DFT results

| formula | case | functional | remark | mean gallium–ligand distance [Å] | d_min of Ga bonds [Å] | effective co-ordination number of gallium | greatest distance of any Ga atom from its ideal site [Å] | greatest distance of any O atom from its ideal site [Å] |
|---|---|---|---|---|---|---|---|---|
| CaTiO₃ (perovskite, 8 f.u.) with 1 Ga-for-Ti and 1 Ta-for-Ti substitutions | minimum-energy configuration among those examined, symmetry P1, at zero applied stress | r2SCAN+rVV10 | not checked against measurements | 1.984 | 1.973 | 6 | 0.01 | 0.50 |